Simulation summary

Within r2SCAN+rVV10 with HSE06 band edges, a film of platinum (111) on magnesium silicon nitride (100) is found to have an electron barrier of 3.66 eV.
Within r2SCAN+rVV10 with HSE06 band edges, Pm-3m LiTl(100) on Cm InGa3N4(010) [wurtzite (11-20)] (remark: this method failed a lab check: a barrier's change between two metals on one substrate) is found to have an electron barrier of 0.14 eV and a hole barrier of 2.05 eV.